Simulation summary

With DFT-r2SCAN, we obtain for CuMoO4 (space group C2/m, monoclinic) a magnetic moment of 0.00 μB/atom.
Calculations on GaMn6Nb2ZnZr2 (space group P-3m1, trigonal) with DFT-r2SCAN yield a density of 7.29 g/cm³, an energy above competing phases of 31 meV/atom, a cohesive energy of 4.17 eV/atom and a states at Fermi level of 0.70 per eV per atom.
With DFT-r2SCAN, we obtain for AgGeRu2 (space group P1, triclinic) a formation energy of -0.06 eV/atom.
Calculations on As4GeSn2 (space group P63/mmc, hexagonal) with r2SCAN+rVV10 yield a density of 6.41 g/cm³, an energy above competing phases of 161 meV/atom, a cohesive energy of 3.24 eV/atom and a states at Fermi level of 0.34 per eV per atom.